{"formula": "gallium arsenide (GaAs)", "sg": "F-43m, #216", "case": "Li_i at the As core of the Lomer edge dislocation, Burgers vector 1/2⟨110⟩, line along ⟨110⟩, glide plane (001), core structure: 5/7 ring, one defect per 16.0 Å of line", "xc": "DFT (r2SCAN)", "remark": "the crystal between the cell's cores is strongly sheared", "dNN(Li) at the dislocation core, q = +1 [Å]": 2.46, "q_Löwdin(Li) at the dislocation core, defect charge q = +1 [e]": 0.75, "distance from the dislocation core center to the most stable site, q = +1 [Å]": 8.6, "Voronoi excess volume, before segregation, of its most favourable core site at charge +1 [%]": 2.3}